First-principles data

At the PET-MAD-S 1.6 (machine-learned potential) level, A15 vanadium-gallium (+3% biaxial strain in (001), no Poisson relaxation) shows a lowest optical phonon at the zone centre (negative if imaginary) of 92.91 cm⁻¹. At the MACE-MPA-0 (machine-learned potential) level, ZnCu2GeTe4 [I-4] (-1.5% biaxial strain in (001), no Poisson relaxation) (remark: without LO-TO splitting) shows a top optical phonon of 196 cm⁻¹. At the PBEsol level, MgBe3Te4 [P-43m] shows a highest zone-centre vibration of the computed cell of 482.4 cm⁻¹ and an energy of mixing from BeTe and MgTe in the F-43m structure of 68.11 meV/atom. At the AM05 level, potassium hydrosulfide [P21/m] shows a lowest optical phonon at the zone centre (negative if imaginary) of 51.84 cm⁻¹.